Simulation summary

L11 PtCu | r2SCAN | phonon contribution to the basal-plane electrical resistivity at 300 K: 2.872 μΩ cm | phonon-induced electrical resistivity in the c direction at 300 K: 4.996 μΩ cm | electron-phonon coupling strength λ: 0.159 | electron mean free path (EMFP) at 300 K: 27.87 nm
Ta2AlC (R3m), at the lattice parameters of V2AlC | r2SCAN | phonon contribution to the basal-plane electrical resistivity at 300 K: 5.639 μΩ cm | phonon-induced electrical resistivity in the c direction at 300 K: 29.26 μΩ cm | electron-phonon coupling strength λ: 0.238 | electron mean free path (EMFP) at 300 K: 17.58 nm [experiment: unstrained Ta2AlC (P63/mmc): resistivity 23 μΩ cm (273 K)]
Hf4AsSnN2 (P-6m2) | r2SCAN | phonon contribution to the basal-plane electrical resistivity at 300 K: 16.91 μΩ cm | phonon-induced electrical resistivity in the c direction at 300 K: 51.84 μΩ cm | electron-phonon coupling strength λ: 0.402 | electron mean free path (EMFP) at 300 K: 7.829 nm
Pt5AlP (P4/mmm) | PBEsol | phonon contribution to the basal-plane electrical resistivity at 300 K: 23.39 μΩ cm | phonon-induced electrical resistivity in the c direction at 300 K: 14.87 μΩ cm | electron-phonon coupling strength λ: 0.145 | electron mean free path (EMFP) at 300 K: 22.77 nm
PdSnTe2 (R-3m) | r2SCAN | phonon contribution to the basal-plane electrical resistivity at 300 K: 21.55 μΩ cm | phonon-induced electrical resistivity in the c direction at 300 K: 18.90 μΩ cm | electron-phonon coupling strength λ: 0.730 | electron mean free path (EMFP) at 300 K: 5.453 nm
LaNiGe (I41md), at the lattice parameters of LaIrGe | PBEsol | phonon contribution to the basal-plane electrical resistivity at 300 K: 111.6 μΩ cm | phonon-induced electrical resistivity in the c direction at 300 K: 181.1 μΩ cm | electron-phonon coupling strength λ: 0.840 | electron mean free path (EMFP) at 300 K: 2.235 nm
WCu2Ag (P4/mmm) | r2SCAN | phonon contribution to the basal-plane electrical resistivity at 300 K: 9.559 μΩ cm | phonon-induced electrical resistivity in the c direction at 300 K: 19.93 μΩ cm | electron-phonon coupling strength λ: 0.328 | electron mean free path (EMFP) at 300 K: 10.27 nm
CaLaNi2As2 (P-3m1) | r2SCAN | phonon contribution to the basal-plane electrical resistivity at 300 K: 13.18 μΩ cm | electron-phonon coupling strength λ: 0.207 | electron mean free path (EMFP) at 300 K: 14.14 nm